First-principles data

Within rev-vdW-DF2//r2SCAN+rVV10, adsorbed NH₃ on unpassivated Si(100) with a p(2×2) buckled-dimer reconstruction (non-dissociative adsorption, θ = 0.85 nm⁻²) (remark: the same calculation in r2SCAN+rVV10 missed its lab check) is found to have an adsorbate binding energy Eb (more negative = stronger binding) of -1.47 eV. the B₂H₆ + clean bixbyite In₂O₃(111) system (non-dissociative adsorption, θ = 0.56 nm⁻²) was studied in RPBE-D3//r2SCAN+rVV10 (remark: not checked against measurements; at best metastable, as a reacted form is lower in r2SCAN+rVV10), where its adsorbate binding energy Eb (more negative = stronger binding) equals -0.39 eV.